Q: What does r2SCAN+U give for monoclinic La3WO7 [P2_1/m, monoclinic]?
A: The nearest neighbours (W–O) is 1.92 Å and the nearest neighbours (La–O) is 2.32 Å.

Task: estimate the r2SCAN+rVV10 result for orthorhombic BiIn2Se4 [Imma, orthorhombic].
Answer: volume 29.2 Å³ per atom